Calculated properties

- Ba6Ga2O in P21/c: optB88-vdW density of states within about 0.4 eV of the Fermi energy 0.936 states/eV per atom
- CdHg2SeTe2 in No. 8, neutral native cadmium interstitial (Cd_{i}), 36 atoms/cell: r²SCAN (remark: doubtful) net magnetic moment of the simulation cell (spin only) 0.250 Bohr magnetons, highest spin magnetic moment among all atomic sites 0.075 Bohr magnetons
- V(111) slab in No. 229, t_film = 16.2 Å: HSE12 calculated band gap 0.00 eV; vs experiment: bulk V (Im-3m): band gap = 0 eV (a metal, no gap)
- SrCa2Mg2Ga2(11-20) slab in No. 166, t_film = 4.8 Å: BEEF-vdW work function Φ 3.11 eV
- InSiTe3 in C2/m, sheet, 2 layers: r2SCAN+D3(BJ) VBM depth below vacuum 5.45 eV
- Zr5NiSb3 in No. 193, substitutional cobalt on the nickel site (CoNi), 25% Co doping: PBEsol+DMFT largest persistent d-electron local moment in the paramagnet 0.302 Bohr magnetons, largest instantaneous d-shell moment m_inst 1.508 Bohr magnetons
- Ca4S3(10-11) slab in No. 166, t_film = 6.8 Å: HSE06 (remark: doubtful) density of states within about 0.2 eV of the Fermi energy 0.277 states/eV per atom
- La2Cu2Ga in No. 12, substitutional gold on the copper site (AuCu), site fraction 1/14: r²SCAN density of states within about 0.4 eV of the Fermi energy 0.799 states/eV per atom